Computed values

## WGeO4 (P2/c, no. 13)
PBE results
energy difference ΔE with respect to the Pnna phase: 51.49 meV/atom